Computed values

According to r²SCAN, BaCu₂As₂ in P4/nmm (under +3.6% shear between [001] and [100]) has a lowest optical phonon at the zone centre (negative if imaginary) of 55.72 cm⁻¹.
At the MACE-MPA-0 (machine-learned potential) level, CaNiGa₆ in P4/mmm shows a lowest optical phonon at the zone centre (negative if imaginary) of 49.08 cm⁻¹.
At the PBEsol level, quaternary Heusler MnCoNiSn in F4̄3m (-1% isotropic strain within the (001) plane) shows a lowest optical phonon at the zone centre (negative if imaginary) of 176.2 cm⁻¹.
At the PBEsol level, ZnCd₅Te₆ in R3 shows a lowest optical phonon at the zone centre (negative if imaginary) of 28.51 cm⁻¹.
In the lab, unstrained BeO (hexagonal, P63mc) shows a refractive index of 1.719 (293 K). In the lab, unstrained BeO (wurtzite, P63mc) shows an electronic permittivity of 2.95. According to r²SCAN, wurtzite beryllium oxide (+2% strain along the [11̄00] axis, no transverse cell relaxation) has a lowest optical phonon at the zone centre (negative if imaginary) of 338.9 cm⁻¹, a mean electronic relative permittivity of 2.952 and a long-wavelength refractive index (mean over directions) of 1.718.
According to PET-MAD-S 1.6 (machine-learned potential), LuPb in Cmcm (using the ScPb cell parameters) has a lowest optical phonon at the zone centre (negative if imaginary) of 25.78 cm⁻¹.
At the CHGNet 0.3.0 (machine-learned potential) level, Pb₂MgSnSe₄ in P2/m (+2.25% strain along the [010] axis, no transverse cell relaxation) shows a lowest optical phonon at the zone centre (negative if imaginary) of -76.66 cm⁻¹.
At the PBEsol level, barium aluminum tantalate (Ba₂AlTaO₆) in Fm3̄m (pressure: 8 GPa) shows a lowest optical phonon at the zone centre (negative if imaginary) of 144.8 cm⁻¹, a mean electronic relative permittivity of 4.743, a long-wavelength refractive index (mean over directions) of 2.178 and a birefringence (extraordinary less ordinary index) of 0.000.
At the MACE-MPA-0 (machine-learned potential) level, ZrTi₃Si₄ in Cm (+2% strain along the [100] axis, no transverse cell relaxation) shows a lowest optical phonon at the zone centre (negative if imaginary) of 128.1 cm⁻¹.
At the PBEsol level, MoAu in P2₁/m shows a lowest optical phonon at the zone centre (negative if imaginary) of 69.54 cm⁻¹.
According to SevenNet-0+D3(BJ) (machine-learned potential), CO2 in P42/mnm (at 6 GPa) has a lowest optical phonon at the zone centre (negative if imaginary) of 141.8 cm⁻¹.
At the PBEsol level, Ti₂VCN₂ in Imm2 shows a lowest optical phonon at the zone centre (negative if imaginary) of 201.0 cm⁻¹.